Simulation summary

SrCdAsF (space group P4/nmm); r2SCAN+rVV10; theoretical band gap: 1.42 eV
Gd3Si5 on top of InGaAs2(110); r2SCAN with HSE06 band edges (remark: this method failed a lab check: a barrier's change between two contacts on one III–V crystal; this method failed a lab check: a barrier's change between two nitrides or other such compounds on Si or Ge; 4f levels left out); electron barrier: -0.0499 eV; hole barrier: 0.569 eV
Pd(001) bonded to MgGa2O4(001); r2SCAN+rVV10 with HSE06 band edges; electron barrier: 1.90 eV
P4/mmm Ba2Nb5O9(001) on Fd-3m C(100); r2SCAN+rVV10; shortest distance across: 2.07 Å
InGaAs (In content 87.5%)/In0.125Al0.25Ga0.625As0.0625P0.0625Sb0.875 interface grown on InP(001); HSE06 with spin–orbit coupling; electron barrier from the first layer into the second: 1.05 eV; hole barrier from the first layer into the second: -0.542 eV; theoretical first layer's gap: 0.369 eV; theoretical second layer's gap: 0.878 eV
Nb8AuIn (space group P4mm); r2SCAN meta-GGA; shear modulus: 44 GPa; Young's modulus: 121 GPa
Na on SiGe(110); r2SCAN with HSE06 band edges; electron barrier: 0.829 eV; hole barrier: 0.206 eV
tetragonal FePt(001) on cubic AlP(100); r2SCAN+rVV10 (remark: this method failed a lab check: work of separation); work of separation: 2.85 J/m²
Y3CuGeS7 (space group P6_3), (10-10) face; r2SCAN meta-GGA; ionization energy: 5.82 eV
Ti(0001) bonded to MgO(001); r2SCAN+rVV10; spacing: 2.18 Å
Pnnm RuAs2(010) on P21/c Ca3WO6(001); r2SCAN+rVV10 with HSE06 band edges; valence offset (film less substrate): 2.46 eV; conduction offset (film less substrate): -1.17 eV
cubic BaF2(110) on rhombohedral KLaO2(10-14), lattice match 3; r2SCAN+rVV10; work of separation: 0.561 J/m²; shortest distance across: 2.53 Å; interface dipole: -0.156 eV
cubic GaAs(110) deposited on rhombohedral BaTiO3(11-20); r2SCAN+rVV10 with HSE06 band edges; valence offset (film less substrate): 3.55 eV; conduction offset (film less substrate): 1.19 eV
ordered Hg0.5Cd0.5S (space group Pna2_1), carriers: electrons; HSE06 hybrid DFT; least vertical distance from the electrons' band to the next, near its edge, in HSE06, up to 5 eV: 1.56 eV
cubic Li2Se(110) covered by monoclinic Ta2Se3(10-1); r2SCAN+rVV10 with HSE06 band edges (remark: this method failed a lab check: a barrier's change between two metals on one substrate); electron barrier: 2.31 eV; hole barrier: 1.37 eV
GaAs/ZnSTe (Te content 50%) interface grown on GaAs(110); HSE06 with spin–orbit coupling; hole barrier from the first layer into the second: 0.458 eV; theoretical first layer's gap: 1.30 eV; theoretical second layer's gap: 2.20 eV
Ta4C2N (space group P-3m1); r2SCAN+rVV10; density: 15.04 g/cm³; energy above competing phases: 80 meV/atom; cohesive energy: 8.51 eV/atom; states at Fermi level: 0.44 per eV per atom
GaAl3N4 (space group P-43m); r2SCAN meta-GGA; electronic permittivity by r2SCAN: 4.53
1L MoSSe (S side down)/Ca2N; r2SCAN+rVV10 with HSE06 band edges (remark: this method failed a lab check: a barrier's change between two contacts, against spectra); electron barrier: 0.428 eV; hole barrier: 1.52 eV
Ti9Re7Ni2 (space group P-31m), partner: Cu(111), face: (1 0 0); r2SCAN meta-GGA; work of adhesion to Cu(111) by r2SCAN: 3.52 J/m²; wetting ratio with Cu(111) by r2SCAN: 1.12; energy of the interface with Cu(111) by r2SCAN: 0.74 J/m²
tetragonal In(001) on orthorhombic KAs(001); r2SCAN+rVV10 (remark: this method failed a lab check: work of separation); work of separation: 0.447 J/m²
orthorhombic SrSnO3(010) on cubic ZnGa2O4(100); r2SCAN+rVV10; shortest distance across: 1.91 Å
TiSi2(010) (Cmcm) on tetragonal ZnP2(001); r2SCAN+rVV10 (remark: this method failed a lab check: work of separation); work of separation: 1.66 J/m²
cubic Rh(111) on cubic TmTl(111); r2SCAN+rVV10; work of separation: 3.95 J/m²; shortest distance across: 2.57 Å; contact potential: 2.21 eV